Calculations on the etch step HCl(g) → Cl (on 1 Si) + H (on 1 N) (HCl splitting its H-Cl bond, starting over Si and N) on uncovered (10-10) surface of beta-phase Si<sub>3</sub>N<sub>4</sub> (1.32 nm² slab model) with HSE06-D3(BJ)//r2SCAN+rVV10 (remark: not checked against measurements; other bonds change too) yield an energy of the same dissociation (from the separated reactants to its lowest product found, which may be bonded otherwise than in the equation) of -4.29 eV.